Calculated properties

| Compound | Symmetry | System | Theory | Electron affinity [eV] |
|---|---|---|---|---|
| trigonal BiGaTeO$_{6}$ | P312 | (11$\bar{2}$0) face, 5.2 Å thick film | TM | 4.6 |